formula	symmetry	method	result
Ba<sub>2</sub>Ca<sub>2</sub>P<sub>2</sub>O	#139	r2SCAN+rVV10	magnitude of the Ca quadrupole coupling constant 5.29 MHz; highest ν<sub>NQR</sub>(Ca) 1.13 MHz; zz component of the P electric-field-gradient tensor in its principal axis system -0.128 ×10²¹ V/m²; EFG asymmetry (P) 0.00; zz component of the O electric-field-gradient tensor in its principal axis system 1.57 ×10²¹ V/m²; EFG asymmetry (O) 0.00
Ba<sub>7</sub>Ca<sub>2</sub>	#189	DFT (r2SCAN)	volume 61.5 Å3/atom